{"compound": "SrPbRu2O6", "space_group": "I-42m", "system": "(001) in-plane biaxial strain of +1%", "method": "DFT-PBE", "volume [Å³ per atom]": 12.7}